{"compound": "CaPbB4C4", "space_group": "I422", "method": "MACE-MPA-0 (machine-learned potential)", "formation energy [eV/atom]": 0.00}